Simulation summary

## amorphous SiO2 with 4.1 OH per nm², band of the bend of OH bonded to Si (mixed with the Si-O stretch of OH bonded to Si; motion of the slab's own bonds; the higher in wavenumber of 2 such; one mode per cell) at the reacting site before the step O-H* + SiMe3Cl → O-SiMe2Cl* + CH4, 1.5 nm² cell
r2SCAN+rVV10 results
remark: such values missed their lab check in r2SCAN+rVV10; one small patch, and a learned potential made the glass; less sure, as it couples to atoms that were held
vibrational frequency in the harmonic approximation: 868 cm-1

## diamond cubic Si (Fd-3m), vacancy of Si next to interstitial F, charge -1, Cs symmetry, local vibrational mode: the only one, mainly a stretch of Si-F
HSE06 at r2SCAN's lattice results
remark: the ground state's spin is unsure
harmonic frequency calculated in the 64-atom host supercell with one k-point: 794 cm-1